α-alumina, antimony-on-aluminum substitution, charge -1, spin 1/2, about C3 symmetry, nucleus: Al with 6 O at 1.80 to 1.99 Å, 3.94 Å from the atom with the most spin, mean of 3 alike / HSE06 / quadrupole coupling eQVzz/h of ²⁷Al -5.30 MHz / field-gradient asymmetry η 0.62 / net spin on the atom (in its Voronoi cell) 0.002 electrons / net p spin on the atom (in its PAW sphere) 0.001 electrons